Calculated properties

Within DFT-PBEsol, AlGaAsSb (space group R3m) is found to have an incompressibility of 61 GPa. Within WC, Ni₈GeSi₇ (space group Cm) is found to have a theoretical band-gap energy of 0.00 eV.